Simulation summary

Calculations on trichloro(cyclopentadienyl)hafnium adsorbed on pristine W(110) (in-plane cell area 1.13 nm²) with RPBE//r2SCAN+rVV10 (remark: not checked against measurements; the adsorbed molecule has a nearly broken bond) yield an adsorption energy for molecular (undissociated) adsorption, negative if favourable of -0.76 eV.
Calculations on HfI4 adsorbed on a full inhibitor layer of pyridine (bound by pyridine → pyridine*; 2.5 per nm²), less one molecule per cell, on bare Ru(0001) (1.57 nm² cell) with r2SCAN+rVV10 (remark: not checked against measurements; the inhibitors move aside, over an unknown barrier) yield an adsorption energy for molecular (undissociated) adsorption, negative if favourable of -4.04 eV.
Calculations on HfI4 adsorbed on a full inhibitor layer of 3-hexyne (bound by hexyne → C6H9* + ½ H2; 2.7 per nm²), less one molecule per cell, on pristine Cu(111) (in-plane cell area 1.48 nm²) with r2SCAN+rVV10 (remark: not checked against measurements; the inhibitors move aside, over an unknown barrier) yield an adsorption energy for molecular (undissociated) adsorption, negative if favourable of -2.72 eV.
With r2SCAN+rVV10, we obtain for tricarbonyl(trimethylenemethane)ruthenium adsorbed on a full inhibitor layer of pivalic acid (bound by tBuCOOH + NH2* → C5H9O2* + NH3; 3.4 per nm²), less one molecule per cell, on a-Si<sub>3</sub>N<sub>4</sub> slab terminated by NH<sub>2</sub> (4.3 nm⁻²) and NH (4.3 nm⁻²) (in-plane cell area 1.16 nm²) (remark: not checked against measurements; one patch of a glass that a learned potential made; the slab has a lower form) an adsorption energy for molecular (undissociated) adsorption, negative if favourable of -0.72 eV.
With optB88-vdW//r2SCAN+rVV10, we obtain for Mo(CO)6 adsorbed on a full inhibitor layer of trichloro(propyl)silane (bound by Si(nPr)Cl3 + H* → SiC3H7Cl2* + HCl; 2.7 per nm²) on non-crystalline Al<sub>2</sub>O<sub>3</sub> with 7.2 surface OH groups per square nanometer (in-plane cell area 1.11 nm²) (remark: not checked against measurements; one patch of a glass that a learned potential made; the slab has a lower form) an adsorption energy for molecular (undissociated) adsorption, negative if favourable of -0.96 eV.
Calculations on aniline adsorbed on Si0.5Ge0.5(100), with OH on each dimer's Si and H on its Ge, on alternate sides of the row (in-plane cell area 1.22 nm²) with rev-vdW-DF2//r2SCAN+rVV10 (remark: not checked against measurements; one random arrangement of the alloy) yield an adsorption energy for molecular (undissociated) adsorption, negative if favourable of -0.72 eV.
With optB88-vdW//r2SCAN+rVV10, we obtain for bis(ethylcyclopentadienyl)ruthenium adsorbed on a full inhibitor layer of acetylacetone (enol) (bound by Hacac → C5H7O2* + ½ H2; 3.3 per nm²), less one molecule per cell, on bare Mo(110) (1.54 nm² cell) (remark: not checked against measurements) an adsorption energy for molecular (undissociated) adsorption, negative if favourable of -0.98 eV.
Calculations on tetrakis(dimethylamido)hafnium adsorbed on a full inhibitor layer of aniline (bound by aniline + OH* → C6H6N* + H2O; 2.3 per nm²) on hydroxylated ZrO<sub>2</sub>(-111) in the monoclinic phase, with 4.5 bridging OH/nm² (in-plane cell area 1.33 nm²) with r2SCAN+rVV10 (remark: not checked against measurements; it binds more strongly between the inhibitors) yield an adsorption energy for molecular (undissociated) adsorption, negative if favourable of -0.99 eV.
Calculations on tricarbonyl(cycloheptatriene)molybdenum adsorbed on a full inhibitor layer of acetic acid (bound by AcOH + OH* → C2H3O2* + H2O; 3.4 per nm²) on non-crystalline SiO<sub>2</sub> with 4.1 surface OH groups per square nanometer (in-plane cell area 1.45 nm²) with optB88-vdW//r2SCAN+rVV10 (remark: not checked against measurements; one patch of a glass that a learned potential made; the slab has a lower form) yield an adsorption energy for molecular (undissociated) adsorption, negative if favourable of -0.95 eV.
With HSE06-D3(BJ)//r2SCAN+rVV10, we obtain for H2O adsorbed on a full inhibitor layer of bis(dimethylamino)dimethylsilane (bound by SiMe2(NMe2)2 + H* → SiC4H12N* + C2H7N; 1.4 per nm²) on Cu<sub>2</sub>O(100) surface bearing 5.6 bridging OH groups per nm², representing the native oxide of copper (in-plane cell area 1.43 nm²) (remark: r2SCAN+rVV10 missed its lab check on layers' densities and losses) an adsorption energy for molecular (undissociated) adsorption, negative if favourable of -0.53 eV.
With ωB97M-V//r2SCAN+rVV10, we obtain for H2 adsorbed on AlN(0001) (3 NH<sub>2</sub> + 1 NH<sub>3</sub> on every four surface Al atoms) with the surface product of N-H* + MoO<sub>2</sub>Cl<sub>2</sub> → N-MoO<sub>2</sub>Cl* + HCl (in-plane cell area 1.00 nm²) (remark: not checked against measurements; the polar slab has an unscreened field; the precursor's own reaction is doubtful; the reference surface relaxed to a lower form) an adsorption energy for molecular (undissociated) adsorption, negative if favourable of -0.11 eV.
With rev-vdW-DF2//r2SCAN+rVV10, we obtain for 1,2,4-triazole adsorbed on pristine (100) surface of TiN (in-plane cell area 1.16 nm²) (remark: not checked against measurements) an adsorption energy for molecular (undissociated) adsorption, negative if favourable of -1.03 eV.
With RPBE//r2SCAN+rVV10, we obtain for bis(cyclopentadienyl)ruthenium adsorbed on pristine Pt(111) (in-plane cell area 1.07 nm²) (remark: not checked against measurements; crowded by its periodic images; its electronic state is in doubt; the adsorbed molecule has a nearly broken bond) an adsorption energy for molecular (undissociated) adsorption, negative if favourable of 0.55 eV.
With optB88-vdW//r2SCAN+rVV10, we obtain for (cyclopentadienyl)tris(dimethylamido)hafnium adsorbed on a full inhibitor layer of hexafluoroacetylacetone (enol) (bound by Hhfac + OH* → C5HO2F6* + H2O; 2.5 per nm²) on non-crystalline HfO<sub>2</sub> with 6.7 surface OH groups per square nanometer (in-plane cell area 1.19 nm²) (remark: not checked against measurements; one patch of a glass that a learned potential made) an adsorption energy for molecular (undissociated) adsorption, negative if favourable of -0.98 eV.
Calculations on aniline adsorbed on amorphous WO3 with 4.1 OH per nm² (a model of tungsten's native oxide) (1.46 nm² cell) with HSE06-D3(BJ)//r2SCAN+rVV10 (remark: not checked against measurements; one patch of a glass that a learned potential made) yield an adsorption energy for molecular (undissociated) adsorption, negative if favourable of -1.11 eV.
With HSE06-D3(BJ)//r2SCAN+rVV10, we obtain for HfCl4 adsorbed on a full inhibitor layer of acetylacetone (enol) (bound by Hacac + OH* → C5H7O2* + H2O; 3.1 per nm²) on non-crystalline Ta<sub>2</sub>O<sub>5</sub> with 4.7 surface OH groups per square nanometer (in-plane cell area 1.27 nm²) (remark: not checked against measurements; one patch of a glass that a learned potential made; the slab has a lower form) an adsorption energy for molecular (undissociated) adsorption, negative if favourable of -1.87 eV.
With optB88-vdW//r2SCAN+rVV10, we obtain for Hf(NO3)4 adsorbed on non-crystalline TiO<sub>2</sub> with 4.1 surface OH groups per square nanometer (in-plane cell area 1.46 nm²) (remark: not checked against measurements; one patch of a glass that a learned potential made) an adsorption energy for molecular (undissociated) adsorption, negative if favourable of -1.72 eV.